Calculated properties

r2SCAN+rVV10 predicts that HfNbTe4 (P-3m1) has a real relative permittivity (n² − k²) at 633 nm of 0.59 and an Im(ε) at 633 nm of 7.1. r2SCAN gives PdPtSn2 (P2_1/m) a real relative permittivity (n² − k²) at 633 nm of -11 and an Im(ε) at 633 nm of 17.